compound; space group; theory; remark; result
Cu-Ga-Al compound Cu2GaAl3; P-4m2, #115; r2SCAN meta-GGA; metallic, and in good metals electrons carry most of the heat; "electronic thermal conductivity κe at 300 K estimated using the Wiedemann-Franz law 150 W/m·K; bulk modulus divided by modulus of rigidity 1.82; longitudinal sound velocity 6.10 km/s; vt 3.43 km/s; average acoustic velocity 3.82 km/s; Debye temperature θD 454 K; glass limit of κ_lat 1.2 W/m·K"
La3GaO (lanthanum gallium oxide); Pm-3m, #221; r2SCAN+rVV10; metallic, and in good metals electrons carry most of the heat; "κe at 300 K (Wiedemann–Franz, r2SCAN) 26 W/m·K; bulk modulus divided by modulus of rigidity 1.86; longitudinal sound velocity 4.38 km/s; vt 2.45 km/s; average acoustic velocity 2.73 km/s; Debye temperature θD 278 K; glass limit of κ_lat 0.61 W/m·K"
BaCuZn; P-6m2; r2SCAN meta-GGA; metallic, and in good metals electrons carry most of the heat; "electronic thermal conductivity κe at 300 K estimated using the Wiedemann-Franz law 29 W/m·K; bulk modulus divided by modulus of rigidity 4.41; longitudinal sound velocity 2.90 km/s; vt 1.21 km/s; average acoustic velocity 1.37 km/s; Debye temperature θD 137 K; glass limit of κ_lat 0.33 W/m·K"
Ti-Pd-Zn compound Ti2PdZn; I4/mmm, #139; r2SCAN meta-GGA; metallic, and in good metals electrons carry most of the heat; "PBEsol Wiedemann-Franz electronic thermal conductivity κel at 300 K 31 W/m·K; bulk modulus divided by modulus of rigidity 3.05; longitudinal sound velocity 5.17 km/s; vt 2.47 km/s; average acoustic velocity 2.78 km/s; Debye temperature θD 332 K; glass limit of κ_lat 0.91 W/m·K"
Zr4NiP (zirconium nickel phosphide); P4/mcc, #124; r2SCAN meta-GGA; metallic, and in good metals electrons carry most of the heat; "electronic thermal conductivity κe at 300 K estimated using the Wiedemann-Franz law 8.2 W/m·K; bulk modulus divided by modulus of rigidity 2.53; longitudinal sound velocity 5.44 km/s; vt 2.77 km/s; average acoustic velocity 3.10 km/s; Debye temperature θD 349 K; glass limit of κ_lat 0.87 W/m·K"
Ta-Nb-Ga compound TaNb2Ga; P4/mmm, #123; r2SCAN meta-GGA; metallic, and in good metals electrons carry most of the heat; "electronic thermal conductivity κe at 300 K estimated using the Wiedemann-Franz law 34 W/m·K; bulk modulus divided by modulus of rigidity 2.21; longitudinal sound velocity 5.27 km/s; vt 2.80 km/s; average acoustic velocity 3.13 km/s; Debye temperature θD 361 K; glass limit of κ_lat 0.91 W/m·K"
Ga-Al compound Ga2Al; C2/m, #12; r2SCAN meta-GGA; metallic, and in good metals electrons carry most of the heat; "PBEsol Wiedemann-Franz electronic thermal conductivity κel at 300 K 100 W/m·K; bulk modulus divided by modulus of rigidity 2.50; longitudinal sound velocity 4.49 km/s; vt 2.29 km/s; average acoustic velocity 2.57 km/s; Debye temperature θD 297 K; glass limit of κ_lat 0.76 W/m·K"
Tm2Au2Sn; P42/mnm; r2SCAN meta-GGA; metallic, and in good metals electrons carry most of the heat; "electronic thermal conductivity κe at 300 K estimated using the Wiedemann-Franz law 19 W/m·K; bulk modulus divided by modulus of rigidity 2.25; longitudinal sound velocity 3.46 km/s; vt 1.83 km/s; average acoustic velocity 2.04 km/s; Debye temperature θD 216 K; glass limit of κ_lat 0.50 W/m·K"